ScAuSb2 (space group P-3m1), element: Au
functional: r²SCAN, with a core hole
average Au 4f7/2 binding energy (core-hole method): 84.59 eV
span of 4f7/2 XPS binding energies over all gold sites: 0.00 eV

RbAu3 (space group P6/mmm), element: Au
functional: r²SCAN, with a core hole
average Au 4f7/2 binding energy (core-hole method): 83.88 eV
span of 4f7/2 XPS binding energies over all gold sites: 0.00 eV